{"compound": "C6H12Se2", "space_group": "P-1", "method": "HSE06+D3", "calculated band gap [eV]": 2.76}
{"compound": "Pd5Pt intermetallic", "space_group": "P-62m", "method": "DFT-PBEsol", "volume [Å³/atom]": 14.7}
{"compound": "Ba2MnMoO6", "space_group": "P4/mmm", "method": "DFT-r2SCAN", "remark": "doubtful", "spin polarisation near the Fermi level [%]": -31.07}
{"compound": "RhCuAl2 intermetallic", "space_group": "P4/mmm", "method": "WC", "density of states within about 0.2 eV of the Fermi level [states/eV per atom]": 0.295, "mean Fermi velocity [10⁵ m/s]": 7.332, "shear modulus (Hill average) [GPa]": 73.18, "Young's modulus (Hill average) [GPa]": 191.1, "elastic constant C11 [GPa]": 223.9, "elastic constant C12 [GPa]": 131.5}
{"compound": "Rh2Pt4In7Sn intermetallic", "space_group": "Pm", "system": "under uniaxial strain of -0.8% in the [100] direction", "method": "DFT-r2SCAN", "density of states within about 0.4 eV of the Fermi level [states/eV per atom]": 0.458, "energy relative to the unstrained cell [meV/atom]": 0.183, "uniaxial stress, positive in tension [GPa]": -0.252}
{"compound": "potassium lanthanum arsenide (KLaAs)", "space_group": "Imm2", "system": "at 4 GPa", "method": "DFT-PBEsol", "volume [Å³/atom]": 27.5}
{"compound": "Ti3CoPt2Si3", "space_group": "P3m1", "system": "-2% biaxial strain in the (0001) plane", "method": "PET-OMAD-S (machine-learned potential)", "energy relative to the unstrained cell [meV/atom]": 6.967, "mean in-plane stress, positive in tension [GPa]": -3.776}
{"compound": "rhombohedral Lu6MoO12", "space_group": "R-3", "method": "MACE-MPA-0+D3(BJ) (machine-learned potential)", "lowest optical phonon at the zone centre (negative if imaginary) [cm⁻¹]": 79.28}